{"compound": "Zr6Bi2As", "space_group": "P-62m", "method": "r2SCAN", "density of states at the Fermi level with spin-orbit coupling [per eV per atom]": 0.73}
{"compound": "Ag2Se", "space_group": "P212121", "method": "r2SCAN", "R at λ = 450 nm [%]": 43, "R at λ = 550 nm [%]": 41, "R at λ = 633 nm [%]": 38, "R at λ = 650 nm [%]": 37}
{"compound": "Sc3Ir", "space_group": "Pnma", "method": "r2SCAN", "perceptual lightness L*": 75, "a* (CIELAB colour)": -1, "b*": 9, "metric chroma C*_ab": 9}
{"compound": "Bi2ScIrO8", "space_group": "Cmmm", "method": "r2SCAN", "remark": "metallic, and in good metals electrons carry most of the heat", "Pugh ratio (K/G)": 2.11, "speed of longitudinal sound waves [km/s]": 5.18, "transverse acoustic velocity [km/s]": 2.79, "average sound speed v_avg [km/s]": 3.12, "Debye temperature [K]": 393, "κ_L,min [W/m·K]": 1.1}